Calculated properties

Crystal & Symmetry & Functional & Result & observed \\
\hline
Mn$_5$Si$_{16}$V$_3$ & P222 & r2SCAN meta-GGA & density 5.19 g/cm3; cohesion energy 4.61 eV atom⁻¹; D(E$_F$) 0.201 per eV per atom & - \\
AlKS$_6$Si$_2$ & I4/mcm & r²SCAN+rVV10 & density 2.04 g/cm3; formation energy with respect to competing phases 15 meV atom⁻¹; cohesion energy 4.36 eV atom⁻¹ & - \\
CuK$_3$S$_2$ & R$\bar{3}$c & r²SCAN+rVV10 & density 2.28 g/cm3; formation energy with respect to competing phases -19 meV atom⁻¹; cohesion energy 3.26 eV atom⁻¹ & - \\
KO$_4$PtV & P4$_2$/mnm & r²SCAN+rVV10 & density 4.81 g/cm3; cohesion energy 5.16 eV atom⁻¹ & - \\
SrNiTeO6 & P312 & r²SCAN+U & density 5.17 g/cm3; formation energy with respect to competing phases 5 meV atom⁻¹ & - \\
CuHf3V8O24 & P-1 & HSE06 hybrid DFT & density 4.90 g/cm3; formation energy with respect to competing phases 50 meV atom⁻¹ & - \\
As$_3$GeIr$_6$La & P$\bar{6}$m2 & r2SCAN meta-GGA & density 14.87 g/cm3; formation energy with respect to competing phases 121 meV atom⁻¹; cohesion energy 5.82 eV atom⁻¹; D(E$_F$) 0.51 per eV per atom & - \\
columbite-type MgV2O6 & Pbcn & r2SCAN meta-GGA & density 4.07 g/cm3; formation energy with respect to competing phases 21 meV atom⁻¹; cohesion energy 5.78 eV atom⁻¹ & - \\
Pd$_3$Zn & Pm$\bar{3}$m & r2SCAN meta-GGA & density 11.00 g/cm3; cohesion energy 3.76 eV atom⁻¹; D(E$_F$) 0.999 per eV per atom & - \\
Al$_7$MgRu$_4$ & C2 & r2SCAN meta-GGA & density 6.10 g/cm3; formation energy with respect to competing phases 68 meV atom⁻¹; cohesion energy 4.97 eV atom⁻¹; D(E$_F$) 0.29 per eV per atom & - \\
AsO$_5$Sb & P2$_1$2$_1$2$_1$ & r2SCAN meta-GGA & density 4.61 g/cm3; formation energy with respect to competing phases -77 meV atom⁻¹; cohesion energy 4.19 eV atom⁻¹ & - \\
CsS$_4$SiY & P2$_1$2$_1$2$_1$ & r2SCAN meta-GGA & density 3.29 g/cm3; formation energy with respect to competing phases -42 meV atom⁻¹; cohesion energy 4.72 eV atom⁻¹ & CsS4SiY (orthorhombic): density 3.389 g/cm³ (calculated from X-ray cell) \\